N-decorated O vacancy near the interface of amorphous Al2O3 on amorphous SiO2, at a depth of 0.6 Å in amorphous Al2O3 from interface 1 | HSE (remark: one site in one model; shallow levels aren't counted; includes a wider rearrangement of the stack) | stable charge state at the VBM of amorphous Al2O3 2 e | stable charge state with the Fermi level at the conduction band minimum of a-Al2O3 -1 e